First-principles data

When W<sub>7</sub>Ta (space group C2/m) (+0.8% axial strain in the [100] direction) is calculated with DFT-PBEsol, the DOS within ~0.2 eV of E<sub>F</sub> is 0.393 states/eV per atom, the strain energy is 0.991 meV atom⁻¹ and the applied uniaxial stress (σ > 0 for tension) is 2.683 GPa.